Computed values

[HSE06 on r2SCAN geometries] low-density a-InGaZnO₄ (ρ = 5.53 g/cm³), Ga atom (bonded to 5 O; 3.62 Å from the defect) at an O vacancy (charge +2; the missing O was bonded to 1 In and 2 Ga; nearest metals In at 2.3 Å, Ga at 2.5 Å, Zn at 2.9 Å, Ga at 3.1 Å and Ga at 3.5 Å) (remark: such values missed their lab check; a learned potential made the glass): quadrupole coupling C_Q of ⁷¹Ga = -19.0 MHz